First-principles data

Formula & System & Method & Remark & Hydrogen-to-deuterium isotope effect on the backward reaction rate at 125 °C & Hydrogen-to-deuterium isotope effect on the backward reaction rate at 400 °C \\
\hline
SiO$_2$ on Si$_{0.75}$Ge$_{0.25}$(110) with the in-plane lattice parameter of the Si$_{0.75}$Ge$_{0.25}$ fixed to that of Si & Si dangling bond (backed by three Si, a centre of the Pb family) near the interface, 0.7 Å into the Si0.75Ge0.25 from interface 2, total charge 0, reaction: Si• + H2O → Si-OH + H & r²SCAN + harmonic transition-state theory & one path at one site in one model; the bonds that change differ from those named; the released atom ends up bonded, not free; the products have a lower arrangement; only H's modes are counted; no tunnelling; not checked against measurements & 2.1 & 1.7 \\